{"formula": "AsCa2I", "sg": "R-3m", "case": "neutral I self-interstitial (I(i)), 28-atom cell", "xc": "DD-r2SCANH", "calculated E_LUMO − E_HOMO [eV]": 1.649, "total magnetic moment per cell [μB]": 1, "maximum local spin moment [μB]": 0.507}
{"formula": "B1 Cu1 Hg2 Se4", "sg": "I-4, tetragonal", "case": "Zn-on-B substitution, 1 out of 5", "xc": "r2SCAN+D4", "calculated E_LUMO − E_HOMO [eV]": 0.000}
{"formula": "Ga2GeO6Zn", "sg": "P-3m1", "case": "S replacing O (S(O)) (next to 3 Ga), 1 in 24", "xc": "r²SCAN", "calculated E_LUMO − E_HOMO [eV]": 0.058}
{"formula": "PdSiZr", "sg": "Pnma", "case": "neutral Si-on-Pd antisite defect (Si(Pd)), 24-atom cell", "xc": "HSE", "calculated E_LUMO − E_HOMO [eV]": 0.000}
{"formula": "Cd3SeTe2", "sg": "C222", "case": "As substituting for Te (site 2 of 3), 12.5% As", "xc": "B3LYP", "calculated E_LUMO − E_HOMO [eV]": 0.000}
{"formula": "Mg2O6ScTa", "sg": "R3", "case": "neutral Sc-site vacancy (V(Sc)), 40-atom cell", "xc": "DD-r2SCANH", "calculated E_LUMO − E_HOMO [eV]": 3.796, "total magnetic moment per cell [μB]": 3, "maximum local spin moment [μB]": 0.803}
{"formula": "Hf3SSe7Ti", "sg": "P3m1", "case": "neutral Li interstitial defect (Li(i)), 36-atom cell", "xc": "rev-vdW-DF2", "calculated E_LUMO − E_HOMO [eV]": 0.000}
{"formula": "AgRb2Se4V", "sg": "Fddd", "case": "W replacing vanadium (W(V)), 1 in 4", "xc": "HSEsol", "calculated E_LUMO − E_HOMO [eV]": 1.290, "total magnetic moment per cell [μB]": 1, "maximum local spin moment [μB]": 1.064}
{"formula": "SrRuTeO6", "sg": "P312", "case": "neutral Te interstitial, 27-atom cell", "xc": "r²SCAN", "calculated E_LUMO − E_HOMO [eV]": 0.217}
{"formula": "Ag2S2SnTe2Zn", "sg": "Fmm2", "case": "neutral Ag-on-Te antisite defect (Ag(Te)), 32-atom cell", "xc": "r2SCAN+rVV10", "calculated E_LUMO − E_HOMO [eV]": 0.000}
{"formula": "Al5P4Sb", "sg": "Cm", "case": "neutral Al-site vacancy (V(Al)) (site 3 of 5), 50-atom cell", "xc": "GGA-PBEsol", "calculated E_LUMO − E_HOMO [eV]": 0.182}
{"formula": "LaNiS3Sc", "sg": "P2_1/m", "case": "neutral S-site vacancy (V(S)) (6-fold site), 24-atom cell", "xc": "GGA-PBEsol", "calculated E_LUMO − E_HOMO [eV]": 0.000}
{"formula": "NaFeGe2O6", "sg": "C2/c", "case": "neutral Fe vacancy, 40-atom cell", "xc": "DD-r2SCANH", "remark": "not the ground state", "calculated E_LUMO − E_HOMO [eV]": 0.536, "total magnetic moment per cell [μB]": 12, "maximum local spin moment [μB]": 4.123}
{"formula": "As2In4NP", "sg": "Pmm2", "case": "Sb replacing P (Sb(P)), 1 in 4", "xc": "MS-PBEl", "calculated E_LUMO − E_HOMO [eV]": 0.000}
{"formula": "SSe7Sn2Ti2", "sg": "P3m1", "case": "neutral Sn-site vacancy (V(Sn)) (site 1 of 2), 36-atom cell", "xc": "OFR2", "calculated E_LUMO − E_HOMO [eV]": 0.000}
{"formula": "AlGa3In3Sb7", "sg": "Cm", "xc": "r2SCAN+D3(BJ)-ATM", "calculated E_LUMO − E_HOMO [eV]": 0.000}
{"formula": "As3Ga5InSb3", "sg": "Pmm2", "xc": "MS0", "calculated E_LUMO − E_HOMO [eV]": 0.030}
{"formula": "CdCs2MgP2", "sg": "P-4m2", "case": "neutral P-site vacancy (V(P)), 24-atom cell", "xc": "SCAN+rVV10", "calculated E_LUMO − E_HOMO [eV]": 0.000}
{"formula": "HfSTe", "sg": "P2_1/m", "xc": "rev-vdW-DF2", "calculated E_LUMO − E_HOMO [eV]": 0.000}
{"formula": "trigonal H3Lu", "case": "Zr replacing Lu (Zr(Lu)), 1 in 6", "xc": "BEEF-vdW", "calculated E_LUMO − E_HOMO [eV]": 0.000}
{"formula": "Ge3SnTe4", "sg": "R3m", "case": "Hg replacing Ge (Hg(Ge)), 1 in 12", "xc": "HSE", "calculated E_LUMO − E_HOMO [eV]": 0.000}
{"formula": "PTa", "sg": "I4_1md", "xc": "mBEEF", "calculated E_LUMO − E_HOMO [eV]": 0.000}
{"formula": "Br6GeTlY", "sg": "P312", "case": "neutral Br-site vacancy (V(Br)), 27-atom cell", "xc": "HISS", "calculated E_LUMO − E_HOMO [eV]": 2.014, "total magnetic moment per cell [μB]": 1, "maximum local spin moment [μB]": 0.410}
{"formula": "Al5As3GaP3", "sg": "Pm", "case": "neutral As-site vacancy (V(As)) (site 1 of 3), 24-atom cell", "xc": "mTASK", "calculated E_LUMO − E_HOMO [eV]": 0.000}